First-principles data

Q: What does HSE give for a vacancy of Si in 4H-SiC (P63mc) (4H polytype, charge -3, spin 1/2, on the quasi-cubic site of Si, about Cs symmetry, nucleus: C with 3 Si at 1.78 to 1.79 Å, 3.39 Å from the atom with the most spin) (remark: rough, as it's sensitive to the k-mesh)?
A: The ¹³C hyperfine A-tensor eigenvalue closest to zero is 1.66 MHz, the intermediate-magnitude principal value of the ¹³C hyperfine tensor is 1.78 MHz, the largest-magnitude principal value of the ¹³C hyperfine tensor is 7.07 MHz and the core-polarization contribution to the ¹³C isotropic hyperfine coupling constant is -1.64 MHz.

Q: What does HSE give for F at a substitutional site in cubic diamond (C) (charge -2, spin 1/2, about Cs symmetry, nucleus: C with 4 C at 1.48 to 1.56 Å, 1.48 Å from the atom with the most spin, mean of 2 alike)?
A: The ¹³C hyperfine A-tensor eigenvalue closest to zero is -21.4 MHz, the intermediate-magnitude principal value of the ¹³C hyperfine tensor is -23.8 MHz, the largest-magnitude principal value of the ¹³C hyperfine tensor is -24.8 MHz and the core-polarization contribution to the ¹³C isotropic hyperfine coupling constant is 3.05 MHz.